clean GaN (11-20), neutral O atom on N's site, 1.14 nm² surface cell / HSE06-D3(BJ)//r2SCAN+rVV10 (remark: r2SCAN+rVV10 missed its lab check; its electronic state is in doubt; may include the trapping of the dopant's carrier; the dopant has lost some of that site's bonds) / segregation energy from the fifth atomic layer to the second atomic layer (negative if favourable) -0.97 eV